{"formula": "Nb2Ru5Ta(100) slab", "sg": "Pbam", "case": "t_film = 5.4 Å", "xc": "r²SCAN", "density of states N(E) averaged over approximately EF ± 0.2 eV [states/eV per atom]": 1.063}
{"formula": "Ca9In4(101) slab", "sg": "I4/m", "case": "t_film = 14.7 Å", "xc": "LDA", "remark": "doubtful: it includes the strain energy of another functional's geometry", "surface energy [J/m²]": 0.69}
{"formula": "C9Ru2Ta16", "sg": "C2/m", "case": "intermediate pair configuration", "xc": "GGA-PBEsol", "remark": "doubtful", "pair association energy (negative favors association) [eV]": -0.127}
{"formula": "Ga7AlP3As5", "sg": "Cm", "case": "S substituting for P (site 3 of 3), 1 in 6", "xc": "GGA-PBEsol", "remark": "doubtful", "ΔE_sub [eV]": 0.31}